DFT results

formula	space group	case	theory	result
Tl	P63/mmc	-	LDA	resistivity–mean free path product in the basal plane 13.68 10⁻¹⁶ Ω m²; bulk resistivity × MFP, c direction 9.118 10⁻¹⁶ Ω m²
hexagonal VB<sub>2</sub>	-	-	PBE	resistivity–mean free path product in the basal plane 7.776 10⁻¹⁶ Ω m²; bulk resistivity × MFP, c direction 6.292 10⁻¹⁶ Ω m²
NbW<sub>2</sub>	I4/mmm, tetragonal	-	PBEsol	resistivity–mean free path product in the basal plane 8.741 10⁻¹⁶ Ω m²; bulk resistivity × MFP, c direction 10.27 10⁻¹⁶ Ω m²
HfTiN2	P-6m2	-	PBEsol	resistivity–mean free path product in the basal plane 23.75 10⁻¹⁶ Ω m²; bulk resistivity × MFP, c direction 8.278 10⁻¹⁶ Ω m²
NbC<sub>2</sub>	P6/mmm, hexagonal	keeping the NbB<sub>2</sub> lattice	PBEsol	resistivity–mean free path product in the basal plane 4.283 10⁻¹⁶ Ω m²; bulk resistivity × MFP, c direction 4.439 10⁻¹⁶ Ω m²
Os	P6<sub>3</sub>/mmc, hexagonal	at 2 GPa	PBE	resistivity–mean free path product in the basal plane 6.458 10⁻¹⁶ Ω m²; bulk resistivity × MFP, c direction 4.374 10⁻¹⁶ Ω m²
hexagonal MoP	-	-	LAK	resistivity–mean free path product in the basal plane 13.47 10⁻¹⁶ Ω m²; bulk resistivity × MFP, c direction 9.290 10⁻¹⁶ Ω m²
PtCu<sub>2</sub>Co<sub>2</sub>	R3m, rhombohedral	-	PBE	resistivity–mean free path product in the basal plane 6.215 10⁻¹⁶ Ω m²; bulk resistivity × MFP, c direction 9.091 10⁻¹⁶ Ω m²
α-Ti	P6<sub>3</sub>/mmc, hexagonal	-	TPSS	resistivity–mean free path product in the basal plane 12.73 10⁻¹⁶ Ω m²; bulk resistivity × MFP, c direction 9.558 10⁻¹⁶ Ω m²
ZrAu<sub>2</sub>	I4/mmm, tetragonal	keeping the TiAu<sub>2</sub> lattice	PBEsol	resistivity–mean free path product in the basal plane 27.84 10⁻¹⁶ Ω m²; bulk resistivity × MFP, c direction 44.19 10⁻¹⁶ Ω m²
nickeline (NiAs)	-	-	PBE	resistivity–mean free path product in the basal plane 8.367 10⁻¹⁶ Ω m²; bulk resistivity × MFP, c direction 7.787 10⁻¹⁶ Ω m²
gamma-TiAl	P4/mmm, tetragonal	-	r2SCAN	resistivity–mean free path product in the basal plane 8.464 10⁻¹⁶ Ω m²; bulk resistivity × MFP, c direction 10.61 10⁻¹⁶ Ω m²
RuMo	P-6m2, hexagonal	-	PBE	resistivity–mean free path product in the basal plane 5.327 10⁻¹⁶ Ω m²; bulk resistivity × MFP, c direction 7.243 10⁻¹⁶ Ω m²
delta-AuSn	-	-	PBEsol	resistivity–mean free path product in the basal plane 10.43 10⁻¹⁶ Ω m²; bulk resistivity × MFP, c direction 12.01 10⁻¹⁶ Ω m²
alpha-LiBi	-	-	revPBE	resistivity–mean free path product in the basal plane 8.815 10⁻¹⁶ Ω m²; bulk resistivity × MFP, c direction 15.20 10⁻¹⁶ Ω m²
HfTe<sub>2</sub>	P-3m1, trigonal	at 2 GPa	PBE+D3(BJ)	resistivity–mean free path product in the basal plane 20.75 10⁻¹⁶ Ω m²; bulk resistivity × MFP, c direction 64.16 10⁻¹⁶ Ω m²
PtAgCu<sub>2</sub>	R3m, rhombohedral	-	PBEsol	resistivity–mean free path product in the basal plane 7.496 10⁻¹⁶ Ω m²; bulk resistivity × MFP, c direction 12.46 10⁻¹⁶ Ω m²
Pd<sub>2</sub>CoNi	P-6m2, hexagonal	-	PBEsol	resistivity–mean free path product in the basal plane 6.203 10⁻¹⁶ Ω m²; bulk resistivity × MFP, c direction 7.794 10⁻¹⁶ Ω m²
AuAg<sub>2</sub>In	P-6m2, hexagonal	-	PBEsol	resistivity–mean free path product in the basal plane 10.79 10⁻¹⁶ Ω m²; bulk resistivity × MFP, c direction 12.13 10⁻¹⁶ Ω m²; ν<sub>H</sub> 0.389; speed of sound (longitudinal, polycrystalline) 3.391 km s⁻¹; transverse elastic wave velocity in the polycrystal 1.445 km s⁻¹; θ<sub>D</sub> from the mean sound velocity 185.1 K
AlWCO	P3m1, trigonal	keeping the AlWCN lattice	PBEsol	resistivity–mean free path product in the basal plane 12.24 10⁻¹⁶ Ω m²; bulk resistivity × MFP, c direction 25.47 10⁻¹⁶ Ω m²
Hf2Ag	I4/mmm	-	PBEsol	resistivity–mean free path product in the basal plane 19.37 10⁻¹⁶ Ω m²; bulk resistivity × MFP, c direction 18.01 10⁻¹⁶ Ω m²
TiCrC	R3m, rhombohedral	-	PBEsol	resistivity–mean free path product in the basal plane 10.89 10⁻¹⁶ Ω m²; bulk resistivity × MFP, c direction 11.73 10⁻¹⁶ Ω m²
InCu<sub>2</sub>	P6/mmm, hexagonal	keeping the LaCu<sub>2</sub> lattice	PBEsol	resistivity–mean free path product in the basal plane 8.698 10⁻¹⁶ Ω m²; bulk resistivity × MFP, c direction 8.452 10⁻¹⁶ Ω m²
NbC	P6<sub>3</sub>/mmc, hexagonal	keeping the NbN lattice	PBE	resistivity–mean free path product in the basal plane 10.10 10⁻¹⁶ Ω m²; bulk resistivity × MFP, c direction 5.244 10⁻¹⁶ Ω m²